First-principles data

At the DFT-PBEsol level, Hf at the Σ13 symmetric tilt grain boundary of fcc Cu with boundary plane (320) and tilt axis [001] (A = 0.69 nm² per solute) (remark: the same calculation in r2SCAN missed its lab check) shows a segregation energy from a substitutional site in bulk Cu (negative if bound) (most stable site) of -1.16 eV.